Q: What does r2SCAN give for ZrCo3Rh4 (P4/mmm)?
A: The largest site-resolved magnetic moment is 2.31 Bohr magnetons, the saturation magnetisation μ_0M_s is 0.88 T, the magnitude of the spin polarisation P at the Fermi energy is 43 % and the energy change from FM to the most stable non-FM ordering is 61 meV per magnetic atom.

Task: estimate the r2SCAN+rVV10 result for TiRu2P3 (Pnma) (no spin).
Answer: E_form -0.77 eV per atom

Q: What does r2SCAN give for Zr3O (Imma)?
A: The bulk modulus B_0 is 140 GPa.

Task: estimate the r2SCAN+rVV10 result for BiSn2Nb (C2/m).
Answer: ρ 8.94 g/cm³, E_hull (compound itself excluded from the hull) 131 meV/atom, cohesive energy 4.05 eV per atom and D(E_F) 0.53 per eV per atom

Q: What does the RPA on formation and cohesion (on r2SCAN's orbitals) give for CoV (Pm-3m) (remark: from ferromagnetic hcp Co)?
A: The ACFDT-RPA formation energy is -0.06 eV per atom.

Q: What does derived from DFT (r2SCAN) give for MgAg2GeS4 (Pmn2_1)?
A: The r²SCAN bandgap before the G₀W₀ correction is 1.53 eV.

Q: What does r2SCAN give for PtZr4Si4 (P2_1/c)?
A: The rigidity modulus is 69 GPa and the elastic modulus (E) is 179 GPa.

Task: estimate the r2SCAN result for BaY2WTe6 (Pm).
Answer: net magnetic moment μ 0.00 μB per atom

Q: What does r2SCAN+rVV10 give for TaSnAlO6 (Pbcn)?
A: The cell volume per atom is 10.6 Å^3/atom.

Q: What does r2SCAN give for Ti2GaSiN5 (P2_1/c)?
A: The E_form is -1.30 eV per atom.

Task: estimate the HSE06 result for SiS2 (P4_2/nmc).
Answer: calculated VBM–CBM gap 2.54 eV

Q: What does PET-MAD, harmonic, on a structure that the potential relaxed and DFT didn't give for CuTiSbS4 (Pnma)?
A: The lowest Γ-point optical phonon frequency from a machine-learned potential (negative if imaginary) is 37 1/cm, the highest Γ-point phonon frequency without LO-TO splitting (machine-learning potential) is 371 1/cm, the lowest vibrational wavenumber among modes that double the unit cell (machine-learned force field, negative when imaginary) is 27 1/cm and the highest phonon frequency from a machine-learned interatomic potential is 371 1/cm.

Q: What does r2SCAN+rVV10 give for NiAuO5N (C2)?
A: The ρ is 5.91 g/cm³, the E_hull (compound itself excluded from the hull) is 82 meV/atom, the cohesive energy is 3.93 eV per atom and the D(E_F) is 0.09 per eV per atom.

Task: estimate the r2SCAN+rVV10 result for GaZnAgSe3 (Cm).
Answer: ρ 5.58 g/cm³, E_hull (compound itself excluded from the hull) 21 meV/atom and cohesive energy 3.26 eV per atom

Task: estimate the r2SCAN result for ZrTaN3 (R3c).
Answer: ρ 8.61 g/cm³, E_hull (compound itself excluded from the hull) 62 meV/atom and cohesive energy 7.08 eV per atom

Q: What does r2SCAN+U+rVV10 give for KFe(HAsO4)(H2AsO4)2·H2O (Pc)?
A: The net magnetic moment μ is 0.00 μB per atom.